First-principles data

| compound | system | method | remark | result |
|---|---|---|---|---|
| adsorbed BH on Rh(111) | - | rev-vdW-DF2 | - | shortest bond from adsorbate B to surface Rh 2.07 Å; B-H bond length within the adsorbate 1.21 Å |
| low-density amorphous InGaZnO<sub>4</sub> (5.53 g/cm³) | O atom (bonded to 2 In and 1 Zn; 3.47 Å from the defect) at interstitial H (charge +1; as a hydroxyl; nearest metals Ga at 2.4 Å, Ga at 2.5 Å, In at 2.7 Å, Ga at 2.8 Å and In at 3.5 Å) | HSE06 on r2SCAN geometries | such values missed their lab check; a learned potential made the glass | quadrupole coupling C_Q of ¹⁷O 5.30 MHz |
| InAs (F-43m) with S replacing 3.12% of the As atoms (5.6×10²⁰ cm⁻³) | periodic array of neutral dopants, at the undoped r2SCAN+rVV10 lattice, no spin-orbit coupling | TASK on r2SCAN geometries | not checked against measurements | band velocity relative to the undoped band's (corrected for the array's band folding, at the Fermi surface) 0.98; spectral weight kept by the unfolded band (at the Fermi surface) 93 %; share of the band on S (at the Fermi surface) 2.0 %; share of the band on the replaced atom before doping (at the Fermi surface) 1.3 % |
| Mo/Au(111) (single adatom) | - | PBEsol | the same calculation in r2SCAN+rVV10 missed its lab check on barriers | hopping diffusion barrier in the easiest direction 0.065 eV; barrier for exchange with a surface atom 0.609 eV |